DFT results

Compound, System, Functional, Remark, Stable charge state at the a-InGaZnO4 VBM [e], q at EF = E_CBM of amorphous InGaZnO4 [e]
V_O with 2 added H near the a-Al2O3/a-InGaZnO4 interface, "1.5 Å deep in a-InGaZnO4, measured from interface 1", TASK, one site in one model; shallow levels aren't counted; the passivant doesn't stay bonded at the defect; includes a wider rearrangement of the stack, 4, 2
an O vacancy near the interface of amorphous SiO2 on amorphous InGaZnO4 (model 2), "2.9 Å into the amorphous SiO2 from interface 1, at a site bonded to 2 Si", HSE06 hybrid DFT, one site in one model; shallow levels aren't counted; includes a wider rearrangement of the stack; the carrier is trapped on other atoms nearby, 2, 0.00